We ran r2SCAN on monoclinic Ba5Ag in C2/m, monoclinic and found that its energy of formation is -0.07 eV per atom.